DFT results

When the Ba–Zr complex (Ba_Hf–Zr_Hf) in monoclinic hafnium(IV) oxide (charge -1, spin 1/2, about C1 symmetry, nucleus: Ba with 8 O at 2.38 to 3.28 Å, part of the defect, 4.43 Å from the atom with the most spin) is calculated with PBEsol on HSE06 geometries (remark: this charge is never the stable one; the isotropic part lacks core polarization), the isotropic ¹³⁷Ba hyperfine coupling a is 80.4 MHz and the anisotropic ¹³⁷Ba hyperfine parameter b (A∥ = a + 2b) is 34.0 MHz.
When the reaction of HF with SiF₃–OSiH₃ (model compound for SiO₂) that cleaves the Si–O linkage in aqueous solution (1 additional explicit water molecule(s), etchant 1 mol/L, associative pathway) is calculated with LC-ωPBE-D3(BJ)/SMD//B3LYP-D4 (remark: this method missed its lab check; no saddle was found, so a constrained structure stands in for it), the TS3 free energy vs. free reactants (Si-O bond rupture, 25 °C) is 42.2 kJ mol⁻¹.
We ran ωB97M-V//r2SCAN+rVV10 on the reaction Al* + 3 F* + 2 NMe3(g) → Al vacancy + AlF3(NMe3)2(g) at a top Al atom (originally bonded to 6 F) on α-AlF3(01-12) at its sixfold site (1.92 nm² cell) (remark: not checked against measurements) and found that its overall reaction energy, normalised to the number of atoms removed is 2.41 eV.
When C2H5 adsorbed on Ru(0001) precovered with 1.9 (MeCp) per nm² (1.59 nm² cell) is calculated with rev-vdW-DF2, the adsorbate net charge from Bader charge analysis is -0.33 e, the ΔΦ (after minus before adsorption) is -0.15 eV and the harmonic ν_max of the adsorbate is 3017 cm-1.
We ran HSE06 on r2SCAN geometries on a Ga atom (bonded to 5 O; 2.55 Å from the defect) at interstitial H (charge -1; as a hydroxyl; nearest metals Ga at 2.4 Å, Ga at 2.5 Å, Ga at 2.5 Å, Ga at 2.7 Å and Ga at 2.9 Å) in amorphous Ga-Zn oxide (Ga:Zn = 5:1) (remark: such values missed their lab check; a learned potential made the glass; metals trap two of the electrons; includes a lasting rearrangement of the glass) and found that its ⁷¹Ga quadrupolar coupling constant C_Q is 21.3 MHz.
We ran hybrid DFT (HSE06) on the Cd–In complex (Cd_Ga–In_Ga) in wurtzite gallium mononitride [P6₃mc, #186] (charge +1, spin 1, about C1 symmetry, nucleus: Cd with 4 N at 2.11 to 2.20 Å, part of the defect, 2.19 Å from the atom with the most spin) (remark: the isotropic part lacks core polarization) and found that its smallest-magnitude principal value of the ¹¹¹Cd hyperfine tensor is 433 MHz, its cadmium-111 principal hyperfine constant of middle magnitude is 441 MHz and its largest-magnitude eigenvalue of the ¹¹¹Cd hyperfine tensor A is 500 MHz.
We ran DFT (r2SCAN) on Li interstitial at the C-core Lomer dislocation in carborundum [F4̄3m, #216] (Burgers vector 1/2⟨110⟩, line along ⟨110⟩, glide plane (001), core structure: 5/7 ring, one defect per 12.3 Å of line) (remark: the crystal between the cell's cores is strongly sheared) and found that its d_min(Li–X) in bulk, X = any neighboring atom, charge state +1 is 1.89 Å and its Löwdin charge of Li in the bulk, charge state +1 is 0.78 e.
When a Ga atom (bonded to 5 O; 3.06 Å from the defect) at an O vacancy holding one H (charge -1; as H on metal; the missing O was bonded to 3 Ga; nearest metals Ga at 1.7 Å, Ga at 1.7 Å, Ga at 2.0 Å, Ga at 3.3 Å and Ga at 3.3 Å) in amorphous-phase Ga₂O₃ is calculated with HSE06 on r2SCAN geometries (remark: such values missed their lab check; a learned potential made the glass; metals trap two of the electrons), the ⁷¹Ga quadrupolar coupling constant C_Q is -15.5 MHz.
We ran r2SCAN with half a core hole on an O atom (neighbours Zn at 1.98 Å (which has 4 O), In at 2.15 Å (4 O), In at 2.20 Å (5 O), In at 2.42 Å (6 O)) in amorphous InGaZnO4 of low density (5.24 g/cm³) (defect-free, quenched sample 5, rearranged to a lower form, 1 eV broadening, energy scale calibrated to ZnO's measured peak) (remark: such values missed their lab check; a learned potential made the glass) and found that its leading-edge position of the O K-edge XAS at σ_abs = 0.25 Mb is 531.10 eV, its O K-edge absorption centroid position in the 528–548 eV window is 538.32 eV, its O K-edge XAS peak position (1st of 3 peaks) is 532.6 eV, its O K-edge photoabsorption peak location (no. 2 of 3) is 537.0 eV and its O K-edge absorption peak energy (3rd of 3 peaks) is 542.7 eV.
We ran DD-PBE0 on HSE06 geometries on Zn-site Ir (Ir_Zn) in wurtzite zinc monoxide (charge +2, spin 1/2, about Cs symmetry, nucleus: O with 4 Zn at 1.94 to 1.98 Å, 5.05 Å from the atom with the most spin, mean of 2 alike) (remark: sensitive to the k-mesh) and found that its quadrupolar coupling constant χ of oxygen-17 is -0.41 MHz and its net spin within the atom's Voronoi cell is 0.005 electrons.
We ran ωB97M-V/C-PCM//B3LYP-D4 on the aqueous cleavage of the Si-N bond of SiF3-NHSiH3 (a cluster model of silicon nitride) by HF (no further explicit waters, etchant at 1 mol/L, associative path) (remark: this method missed its lab check) and found that its ΔG of the reactant complex vs. separated reactants (25 °C) is 23.2 kJ mol⁻¹, its relative Gibbs energy of TS1 (Si-F bond forming and H transfer, 25 °C, separated reactants taken as zero) is 85.9 kJ mol⁻¹, its G(adduct intermediate) − G(separated reactants) at 25 °C is -48.1 kJ mol⁻¹ and its free energy of the product complex with respect to the isolated reactants at 25 °C is -15.0 kJ mol⁻¹.
When diffusion of the O self-interstitial along the Σ13 (510)[001] symmetric tilt grain boundary in rock-salt MgO (charge state 0) is calculated with DFT (r2SCAN) (remark: this method missed its lab check), the migration barrier along [15̄0] is 2.79 eV.